## CoHPO3·H2O in Pca21
r2SCAN+rVV10 results
shear modulus: 27 GPa
Young's modulus: 69 GPa

## Cd₄BeSe₅ in I4̄
LDA results
shear modulus: 21 GPa
Young's modulus: 57 GPa

## RhSi15C16 in Cm
r2SCAN results
shear modulus: 134 GPa
Young's modulus: 335 GPa

## Hf₂TiSi₂ in P4/mbm
PBEsol results
shear modulus: 105 GPa
Young's modulus: 258 GPa